formula	space group	system	functional	result
MgMnOS	Cm	under uniaxial strain of +1.2% in the [100] direction	PBE	largest spin moment on one atom 4.125 μB; energy relative to the unstrained cell 0.506 meV/atom; uniaxial stress, positive in tension 1.126 GPa
Na$_{2}$Ni$_{2}$F$_{7}$	Imma	-	r2SCAN	largest spin moment on one atom 1.890 μB
FeCoB$_{2}$	P2$_{1}$/m	biaxially strained by -1.2% in the (010) plane	PBEsol	largest spin moment on one atom 0.715 μB; energy relative to the unstrained cell 2.928 meV/atom; mean in-plane stress, positive in tension -5.154 GPa
MgNiO$_{2}$	R-3m	-	r2SCAN	largest spin moment on one atom 1.643 μB
MgCoO$_{2}$	Pmn2$_{1}$	under biaxial strain of +2% in the (010) plane, other dimensions fixed	PBE+U	largest spin moment on one atom 2.676 μB
SbNiO$_{2}$F$_{2}$	C2/c	-	r2SCAN	largest spin moment on one atom 1.750 μB
ZrTiV$_{2}$O$_{8}$	Imm2	-	HSE06	largest spin moment on one atom 0.785 μB
Li$_{4}$CuCoO$_{4}$	P2/m	-	HSE03	largest spin moment on one atom 0.901 μB